At the LAK level, monoclinic ordered Y2Se0.5S1.5Te (C2) (remark: doubtful: it includes the strain energy of another functional's geometry) shows an energy of mixing ΔE_mix (reference states: Y2Se2Te and Y2S2Te, both in space group Immm) of 5.089 meV atom⁻¹. At the PBEsol level, an As-for-Te substitution in orthorhombic Cd7S3Se2Te2 (Imm2) (1 out of 4) shows a calculated occupied-unoccupied gap of 0.000 eV. According to PBEsol, monoclinic PbAl2TiO6(0 0 1) surface (C2/c) (film thickness 11.1 Å) has a VBM depth below vacuum of 6.2 eV. According to r2SCAN, orthorhombic Na3H2I (Immm) has an average electron effective mass of 0.47 m₀.